Simulation summary

compound	space group	theory	result
V5Ti3MgO16	P1	r²SCAN+U	hole mass (at 18° from a) 4.0 m_e; hole mass (at 19° from the normal to the ac plane) 11 m_e; hole mass (at 4° from the normal to the ab plane) 23 m_e
Ti2Pt2SnSi	Pm	DFT-r2SCAN	hole mass (along b) 0.91 m_e; hole mass (at 11° from the normal to the bc plane) 1.4 m_e; hole mass (at 11° from c) 2.5 m_e
KCoS2O8	P-1	r²SCAN+U	hole mass (at 29° from the normal to the bc plane) 4.6 m_e; hole mass (at 11° from [1−1−1]) 6.4 m_e; hole mass (at 8° from b) 8.9 m_e
PbAg4P10	R3m	DFT-r2SCAN	hole mass (in the ab plane) 0.37 m_e; hole mass (along c) 0.67 m_e
LaP5	P21/m	DFT-r2SCAN	hole mass (at 6° from c) 0.48 m_e; hole mass (along b) 0.59 m_e; hole mass (at 6° from the normal to the bc plane) 4.2 m_e
Sn2BaTe3	P-3m1	r²SCAN+rVV10	hole mass (in the ab plane) 0.19 m_e; hole mass (along c) 0.80 m_e
NiClF3	P1	r²SCAN+U+rVV10	hole mass (at 15° from the normal to the ab plane) 6.0 m_e; hole mass (at 18° from b) 12 m_e; hole mass (at 12° from the normal to the bc plane) 41 m_e
BiCu3O2(SeO3)2Br	Pmmn	r²SCAN+rVV10	hole mass (along b) 1.6 m_e; hole mass (along a) 1.9 m_e; hole mass (along c) 3.7 m_e
Cr2LuKO8	P-3m1	DFT-r2SCAN	hole mass (in the ab plane) 3.4 m_e; hole mass (along c) 30 m_e
Rb2NaNpCl6	P21/c	r²SCAN+rVV10	hole mass (along b) 40 m_e
NpSeBr	Pmmn	r²SCAN+rVV10	hole mass (along b) 1.0 m_e
C11H11BrS3Si	P-1	r²SCAN+rVV10	hole mass (at 19° from [11−1]) 7.6 m_e; hole mass (at 8° from [101]) 9.9 m_e; hole mass (at 17° from [1−1−1]) 30 m_e
C15H18BrNO3	P21	r²SCAN+rVV10	hole mass (along b) 5.5 m_e; hole mass (along a) 5.7 m_e
Sr3TeSe2	Immm	r²SCAN+rVV10	hole mass (along a) 0.31 m_e; hole mass (along c) 0.88 m_e; hole mass (along b) 1.4 m_e
Mn3Rb2CsCl9	R-3m	r²SCAN+U+rVV10	hole mass (in the ab plane) 4.9 m_e
TcTlCl4	P-1	r²SCAN+rVV10	hole mass (at 20° from the normal to the ab plane) 1.8 m_e; hole mass (at 11° from b) 4.7 m_e; hole mass (at 23° from [10−1]) 6.2 m_e